Simulation summary

At the SevenNet-0 (machine-learned potential) level, BaSrTiSe<sub>4</sub> in P2<sub>1</sub>/m shows an energy of formation of -1.69 eV/atom.
According to r²SCAN, FePd<sub>8</sub>Cu<sub>2</sub> in C2/m (+2% biaxial strain in the (001) plane) has a volume of 14.5 Å³/atom.
At the GGA-PBEsol level, LaY<sub>2</sub>Co<sub>4</sub>Ga<sub>2</sub> in C2/m (+0.75% uniaxial strain along [001]) shows a volume of 17.5 Å³/atom.
At the EV93 level, Pb<sub>2</sub>CdSnS<sub>4</sub> in I4/mmm shows a density of states within about 0.4 eV of the Fermi level of 0.047 states/eV per atom.
According to r²SCAN, IrPt2PdSi4 in Pm (+1% biaxial strain in the (010) plane) has a longest distance from Pt to its first shell of neighbours of 2.972 Å and a strain normal to the (010) plane of -1.196 %.
At the WC level, SrTiH<sub>4</sub> in R-3m shows a volume of 10.4 Å³/atom.
According to mBEEF, NbGe<sub>2</sub>O<sub>6</sub> in P-31m has a density of states within about 0.2 eV of the Fermi level of 0.399 states/eV per atom.
According to r2SCAN+D3(BJ), Ga7AlS8 in P3m1 (+2% biaxial strain in the (0001) plane, other dimensions held) has a hole mass (harmonic mean over directions) of 0.658 m_e, an energy relative to the unstrained cell of 8.026 meV/atom and a mean in-plane stress, positive in tension of 2.860 GPa.
At the PET-MAD-S 1.6+D3(BJ) (machine-learned potential) level, LuHI<sub>2</sub> in P6<sub>3</sub>/mmc (-0.8% uniaxial strain along [11-20]) shows a volume of 24.7 Å³/atom.
According to r²SCAN, MnCo5Tl6 in Cmmm (+2% biaxial strain in the (001) plane) has a net moment of 0.95 μB/atom.
At the r²SCAN level, C6H2Cl2O4 in P21/c (at 1.5 GPa) shows a mean electron mass of 2.88 m_e.
According to DD-r2SCANH, NaYSSe in R3m (+4.5% shear strain between [0001] and [1-100]) has an onset of strong absorption (10 per μm) of 4.394 eV, a reflectance at 589 nm of 15.26 %, a refractive index at 589 nm of 2.282, an extinction coefficient at 589 nm of 0.000, a refractive index at 193 nm of 2.627 and an extinction coefficient at 193 nm of 0.924.
According to GGA-PBEsol, Be2HgZnTeSe3 in Cm (+1.6% biaxial strain in the (001) plane) has a mean electron mass of 0.10 m_e.
According to r²SCAN, IrSi (iridium monosilicide) in P2<sub>1</sub>/c (-1.2% biaxial strain in the (001) plane) has a density of states within about 0.2 eV of the Fermi level of 0.102 states/eV per atom, an energy relative to the unstrained cell of 5.016 meV/atom and a mean in-plane stress, positive in tension of -4.881 GPa.
According to PET-OMat-S (machine-learned potential), CaPt<sub>4</sub>In<sub>2</sub>Sn in R-3m (remark: doubtful: it relaxed to a cell whose proportions differ from the given one's by over 8%) has a volume of 19.7 Å³/atom.
At the PET-MAD-S 1.6 (machine-learned potential) level, K<sub>2</sub>AcBiTe<sub>4</sub> in P2/m (remark: without LO-TO splitting) shows a top optical phonon of 133 cm-1.